Crystal & Space group & Method & Result \\
\hline
Sr2La4Sn3O2 & I4/mmm, #139 & r²SCAN & ⟨V_Bader⟩(Sr) 22.7 Å3; ⟨V_Bader⟩(La) 23.9 Å3; ⟨V_Bader⟩(Sn) 52.4 Å3; ⟨V_Bader⟩(O) 16.2 Å3 \\
La12Sn5S28 & P1, #1 & r2SCAN+rVV10 & ⟨V_Bader⟩(La) 20.8 Å3; ⟨V_Bader⟩(Sn) 16.1 Å3; ⟨V_Bader⟩(S) 27.9 Å3 \\
Rb2SrP2O6 & C2/m & r²SCAN & ⟨V_Bader⟩(Rb) 25.2 Å3; ⟨V_Bader⟩(Sr) 17.0 Å3; ⟨V_Bader⟩(P) 5.4 Å3; ⟨V_Bader⟩(O) 17.7 Å3 \\
Ca5Al2Sb6 & Pbam, #55 & r2SCAN+rVV10 & ⟨V_Bader⟩(Ca) 14.9 Å3; ⟨V_Bader⟩(Al) 11.2 Å3; ⟨V_Bader⟩(Sb) 46.4 Å3 \\